NaHf₃Te₆ (space group P3̄m1) was studied in rev-vdW-DF2, where its magnetic moment equals 0.00 μB/atom.
FeNb₃S₆ (space group P6₃22) was studied in DFT-r2SCAN, where its magnetic moment equals 0.00 μB/atom.
Ca₃Fe₂Re₂O₁₂ (space group P1) was studied in DFT-r2SCAN, where its magnetic moment equals 0.42 μB/atom.
Within HSEsol, ZrSnSe4 (space group P2/m) is found to have a magnetic moment of 0.00 μB/atom.